Computed values

Calculations on the reaction SiHOC(CF3)(CHC(CF3)(O))* → hfac* + SiH* on Rh(100) (hfac: hexafluoroacetylacetonate) with optB88-vdW//rev-vdW-DF2 (remark: the same calculation in rev-vdW-DF2 missed its lab check) yield an energy barrier for the surface reaction from the adsorbed initial state of 0.28 eV.
Calculations on the loss of one H atom from adsorbed CH3CH2OH to the Ru(0001) surface, leaving CH2CH2OH* and H*, at a CO precoverage of 9.8 per nm² (simulation cell of 1.02 nm² in the surface plane) with r2SCAN+rVV10//rev-vdW-DF2 (remark: the same calculation in rev-vdW-DF2 missed its lab check on clean surfaces' barriers) yield an energy barrier for the surface reaction from the adsorbed initial state of 1.02 eV, a reverse barrier height, E_b,rev, from products at infinite separation on the surface of 1.09 eV and a change in apparent activation energy relative to the clean surface, both measured from the gas phase of 0.21 eV.